As impurity in the bcc-Mo Σ3(110) twist GB, 1 solute atom per 0.84 nm²
functional: RPBE
remark: only its sign in r2SCAN was checked against measurements
Rice-Wang embrittlement energy per solute atom, signed negative for embrittlers and positive for cohesion enhancers, solute at its lowest-energy site on either fracture surface: -2.26 eV

Zn_Al at the Σ3 (111)[1-10] STGB in CsCl-type NiAl, 1 solute atom per 0.57 nm²
functional: RPBE
remark: not checked against measurements; the fracture surfaces are metastable
Rice-Wang embrittlement energy per solute atom, signed negative for embrittlers and positive for cohesion enhancers, solute at its lowest-energy site on either fracture surface: -0.49 eV

C substituting for N at the (11-21) twin boundary in WC-type TaN, one solute atom per 0.66 nm²
functional: RPBE
remark: not checked against measurements
Rice-Wang embrittlement energy per solute atom, signed negative for embrittlers and positive for cohesion enhancers, solute at its lowest-energy site on either fracture surface: -0.29 eV

Ru(0001)/double-layer graphene coincidence interface containing Ta, one solute per 0.82 nm² of interface, 13:16 surface-cell match, rotation angle 13.9°, graphene under -1% and -1% in-plane strain
functional: RPBE+D4
remark: the same calculation in r2SCAN missed its lab check; an idealized interface, with no sites tried inside the graphene; its dispersion energy is unsure; its electronic state is unsure
Rice-Wang work-of-separation change ΔW_sep per segregated atom ending up on the exposed graphene (positive if strengthening): 7.36 eV

interstitial C at the coincidence interface of Al-terminated θ-CuAl2(001) with TiN(001), area per solute 0.72 nm², supercell with 1:4 surface cells, rotation angle 0°, in-plane strains in TiN of 0.3% and 0.3%
functional: PBEsol
remark: the same calculation in r2SCAN missed its lab check; an idealized interface, with no sites tried inside the TiN
effect of solute on work of separation, per solute atom, Rice-Wang (positive = cohesion-enhancing, negative = embrittling), CuAl2-side fracture surface carrying the solute: 0.03 eV

Cu_Si at the coincidence interface of tetragonal WSi2(110) with 3C-SiC(111) terminated by Si, area per solute 0.71 nm², supercell with 4:9 surface cells, rotation angle 0.2°, in-plane strains in SiC of -1.7% and -2.5%
functional: PBEsol
remark: the same calculation in r2SCAN missed its lab check; an idealized interface, with no sites tried inside the SiC; includes a transfer of charge that parted faces wouldn't have
effect of solute on work of separation, per solute atom, Rice-Wang (positive = cohesion-enhancing, negative = embrittling), SiC-side fracture surface carrying the solute: 0.48 eV

W segregant at the Ta-terminated Rh(111)/WC-type TaN(0001) coincidence interface, area per solute 1.00 nm², supercell with 16:13 surface cells, rotation angle 13.9°, in-plane strains in TaN of 1.5% and 1.5%
functional: RPBE
remark: the same calculation in r2SCAN missed its lab check; an idealized interface, with no sites tried inside the TaN; the conductor would break within itself first
effect of solute on work of separation, per solute atom, Rice-Wang (positive = cohesion-enhancing, negative = embrittling), TaN-side fracture surface carrying the solute: 2.24 eV

interstitial C at the (114)[1-10] symmetric tilt grain boundary in C11b WSi2, 1 solute atom per 0.82 nm²
functional: r²SCAN
remark: not checked against measurements
Rice-Wang embrittlement energy per solute atom, signed negative for embrittlers and positive for cohesion enhancers, solute at its lowest-energy site on either fracture surface: -1.84 eV
work of separation with solute minus that without, per area (solute at the most stable site of either fracture surface): -0.36 J m-2

La at the coincidence interface of Mo(110) with Al-terminated α-Al2O3(0001), one solute atom per 0.77 nm², matched at 11:4 surface cells, rotated by 7.1°, Al2O3 strained by 2.4% and -3.9%
functional: PBEsol
remark: the same calculation in r2SCAN missed its lab check; an idealized interface, with no sites tried inside the Al2O3; the cell's two interfaces act on each other across the thin layer; a lower, rearranged form isn't counted
solute-induced change in the work of separation per solute atom in the Rice-Wang model, solute on the Mo side after fracture (negative = embrittling): -1.93 eV

Al-terminated θ-CuAl2(001)/Ta-terminated TaN(0001) (WC type) coincidence interface with Co on the Cu site, area per solute 1.08 nm², supercell with 3:15 surface cells, rotation angle 15°, in-plane strains in TaN of 0.1% and -3.7%
functional: r²SCAN
remark: this method missed its lab check; an idealized interface, with no sites tried inside the TaN; the host has moments that may be an artifact; the conductor would break within itself first; the fracture surfaces are metastable
effect of solute on work of separation, per solute atom, Rice-Wang (positive = cohesion-enhancing, negative = embrittling), CuAl2-side fracture surface carrying the solute: 0.16 eV
shift in the work of separation per unit interface area due to segregation, for cleavage leaving the solute on CuAl2: 0.02 J m-2

H segregant at the coincidence interface between Ir(111) and β-Si3N4(0001), area per solute 1.60 nm², supercell with 25:3 surface cells, rotation angle 30°, in-plane strains in Si3N4 of 3.2% and 3.2%
functional: RPBE
remark: the same calculation in r2SCAN missed its lab check; an idealized interface, with no sites tried inside the Si3N4; the fracture surfaces are metastable; includes a transfer of charge that parted faces wouldn't have
effect of solute on work of separation, per solute atom, Rice-Wang (positive = cohesion-enhancing, negative = embrittling), Si3N4-side fracture surface carrying the solute: -0.06 eV

H at the Σ5 (210)[001] symmetric tilt grain boundary in fcc Ag, one solute atom per 0.75 nm²
functional: r²SCAN
remark: only its sign was checked against measurements
Rice-Wang embrittlement energy per solute atom, signed negative for embrittlers and positive for cohesion enhancers, solute not redistributed after cleavage: -0.40 eV
W_sep(segregated) − W_sep(clean), as-cleaved solute position: -0.09 J m-2